Simulation summary

| Crystal | Symmetry | Functional | Result |
|---|---|---|---|
| hexagonal Na3Eu3AlP4 | P63mc, #186 | r2SCAN meta-GGA | first-neighbor distance r(Al–P) 2.39 angstrom; first-neighbor distance r(Na–P) 2.85 angstrom; first-neighbor distance r(Eu–P) 3.03 angstrom |
| monoclinic Li2UZr2S6 | C2/m, #12 | r2SCAN meta-GGA | electronic density of states at the Fermi level N(EF) 0.35 per eV per atom |
| trigonal Cs2TeF6 | P-3m1, #164 | r2SCAN shifted to the HSE06 gap | refractive index extrapolated to infinite wavelength 1.63; electronic part of the relative permittivity (εel) 2.67; real refractive index (589 nm) 1.66; long-wavelength birefringence 0.015; birefringence Δn at 589 nm 0.011; νd 33 |
| cubic CaAu5 | F-43m, #216 | r2SCAN meta-GGA | cell volume per atom 19.7 Å3/atom |
| orthorhombic Ca2Ga3Si | Pmm2, #25 | r2SCAN meta-GGA | λ at the reflectance dip 410 nm; dip reflectivity R_dip 40 % |
| monoclinic La4Bi2N2S | C2/m, #12 | HSE06 hybrid DFT | computed band gap including spin-orbit coupling 0.00 eV |
| hexagonal NbPdSn | P63/mmc, #194 | r2SCAN meta-GGA | unsigned quadrupole coupling constant (QCC) of Pd 54.8 MHz; Pd NQR frequency ν_NQR (highest line) 16.4 MHz; Sn-site Vzz 11.5 ×10²¹ V/m²; η of the EFG at Sn 0.00 |
| tetragonal BaIn7 | P4/mmm, #123 | r2SCAN meta-GGA | plasma frequency 4.98 eV; √⟨v_F²⟩ 9.84 ×10⁵ m/s; ρ0λ product 21.7 ×10⁻¹⁶ Ω m²; lowest free-carrier plasma energy 2.47 eV; largest principal plasma frequency 5.84 eV; product of bulk resistivity and mean free path (ρ0λ) along the optimal axis 16.4 ×10⁻¹⁶ Ω m² |
| tetragonal KCu4S3 | P4/mmm, #123 | r2SCAN meta-GGA | B0 52 GPa |
| monoclinic K3Ho2ScO6 | C2/m, #12 | r2SCAN meta-GGA | energy spacing of the two uppermost valence bands 0.00 eV |
| monoclinic LaMoO4Cl | P21/c, #14 | HSE06 hybrid DFT | computed VBM–CBM gap 4.14 eV |
| tetragonal Ga2SnBi2 | P4/mbm, #127 | r2SCAN+rVV10 | number of electrons in occupied 4s states per Ga atom 1.5; band center ε_4s − EF of occupied Ga states -5.16 eV; number of electrons in occupied 4p states per Ga atom 1.7; number of electrons in occupied 5s states per Sn atom 1.7; band center ε_5s − EF of occupied Sn states -6.64 eV; number of electrons in occupied 5p states per Sn atom 2.3 |
| La2ZnMoO6 | P-1 | r2SCAN+U | elastic modulus c45 -0.8 GPa; elastic modulus c46 10.4 GPa; elastic modulus c56 -5.1 GPa |
| triclinic C14H11N3O5 | P-1, #2 | r2SCAN+rVV10 | energy spacing of the two uppermost valence bands 0.03 eV |
| orthorhombic Mg6IrBi2 | Immm, #71 | r2SCAN+rVV10 | plasma frequency 3.04 eV; √⟨v_F²⟩ 5.34 ×10⁵ m/s; ρ0λ product 31.4 ×10⁻¹⁶ Ω m²; lowest free-carrier plasma energy 2.73 eV; largest principal plasma frequency 3.27 eV; product of bulk resistivity and mean free path (ρ0λ) along the optimal axis 27.9 ×10⁻¹⁶ Ω m² |
| rhombohedral Rb8AuI4Cl3 | R-3m, #166 | r2SCAN+rVV10 | mean Bader charge on rubidium atoms 0.83 e; mean Bader charge on gold atoms -0.79 e; mean Bader charge on iodine atoms -0.81 e; mean Bader charge on chlorine atoms -0.86 e |
| rhombohedral Ca2ZnMoO6 | R3, #146 | r2SCAN shifted to the HSE06 gap | refractive index extrapolated to infinite wavelength 2.21; electronic part of the relative permittivity (εel) 4.89; real refractive index (589 nm) 2.31; long-wavelength birefringence 0.037; birefringence Δn at 589 nm 0.039; νd 16 |
| orthorhombic La2Pt2In | Cmmm, #65 | r2SCAN meta-GGA | electronic density of states at the Fermi level N(EF) 0.60 per eV per atom |
| C17H16O4 | P1 | r2SCAN+rVV10 | computed VBM–CBM gap 3.14 eV |
| trigonal BaMgZn2Ga2 | P-3m1, #164 | r2SCAN meta-GGA | R at λ = 450 nm 63 %; R at λ = 550 nm 58 %; R at λ = 633 nm 56 %; R at λ = 650 nm 54 % |
| Ca3Pt8Cu | R3m | r2SCAN meta-GGA | ⟨V_Bader⟩(Ca) 12.5 Å3; ⟨V_Bader⟩(Pt) 20.6 Å3; ⟨V_Bader⟩(Cu) 15.0 Å3 |
| cubic Fr2LiEuCl6 | Fm-3m, #225 | r2SCAN+rVV10 | E above hull 0.0 meV atom⁻¹; mass density 4.65 g/cm^3; E_form (SOC) -2.355 eV per atom |
| trigonal NaLi2AcBi2 | P-3m1, #164 | r2SCAN+rVV10 | first-neighbor distance r(Li–Bi) 2.91 angstrom; first-neighbor distance r(Na–Li) 3.04 angstrom; first-neighbor distance r(Ac–Bi) 3.47 angstrom |
| orthorhombic CuAlHfS4 | Imma, #74 | r2SCAN meta-GGA | mean Bader charge on copper atoms 0.60 e; mean Bader charge on aluminum atoms 2.35 e; mean Bader charge on hafnium atoms 2.25 e; mean Bader charge on sulfur atoms -1.30 e |